Calculated properties

transition-state theory on rev-vdW-DF2//r²SCAN+rVV10 gives the reaction O-TaCl4* + BH3 → O-TaHCl3* + BH2Cl (ligand swap with a co-reactant; following O-H* + TaCl5 → O-TaCl4* + HCl; the grafted Ta is bonded to one O and one OH of the surface) on α-cristobalite SiO2(101) with 4.9 single silanols per nm² (1.63 nm² cell) (remark: not checked against measurements; the products lie above the transition state; the saddle may be that of another motion) a log10 of the rate of crossing the barrier in s⁻¹ (from the gas at 1 Torr, per free site, 100 °C) of -0.2, a log10 of the rate of crossing the barrier in s⁻¹ (from the gas at 1 Torr, per free site, 200 °C) of 0.8, a log10 of the rate of crossing the barrier in s⁻¹ (from the gas at 1 Torr, per free site, 300 °C) of 1.4, a log10 of the rate of crossing the barrier in s⁻¹ (from the gas at 1 Torr, per free site, 400 °C) of 1.9, a log10 of the rate constant of crossing the barrier in s⁻¹ (from the adsorbed state, 100 °C) of 0.7 and a log10 of the rate constant of crossing the barrier in s⁻¹ (from the adsorbed state, 200 °C) of 3.8.